Simulation summary

Within DFT (LDA), the point defect Sn_Ga in CrPt6Ga (P4/mmm, no. 123) (on 1 of 4 sublattice sites) (remark: doubtful: it includes the strain energy of another functional's geometry) is found to have an energy of substitution of 0.34 eV.